First-principles data

When the (110) surface of NbWO4 [I41md] (4.9 Å film) is calculated with HISS, the average DOS within approximately ±0.2 eV of the Fermi level is 0.077 states/eV per atom.